Calculated properties

Q: What does rev-vdW-DF2 give for Nb in place of one Si atom in the top plane of the Si-terminated NbSi2(10-12) surface?
A: The height of Nb relative to the top atomic plane of the clean surface is 0.30 angstrom, the off-centre displacement of the niobium atom is 0.79 angstrom, the d_min(Nb–Si) is 2.52 angstrom, the nearest Nb–Nb distance for the Nb atom is 2.60 angstrom, the Bader effective charge of Nb is 0.33 e and the largest shift in a host atom's position is 0.19 angstrom.

Task: estimate the rev-vdW-DF2 result for Nb in place of one Si atom 5.1 Å below the Si/Ti-terminated Ti5Si3(0001) surface.
Answer: height of Nb relative to the top atomic plane of the clean surface -5.08 angstrom, off-centre displacement of the niobium atom 0.20 angstrom, d_min(Nb–Ti) 2.61 angstrom, d_min(Nb–Si) 2.80 angstrom, Bader effective charge of Nb -0.95 e and largest shift in a host atom's position 0.20 angstrom

Task: estimate the rev-vdW-DF2 result for Nb_Ta in Ta(110) (site depth 2.2 Å).
Answer: height of Nb relative to the top atomic plane of the clean surface -2.25 angstrom, off-centre displacement of the niobium atom 0.01 angstrom, d_min(Nb–Ta) 2.76 angstrom, Bader effective charge of Nb 0.14 e and largest shift in a host atom's position 0.03 angstrom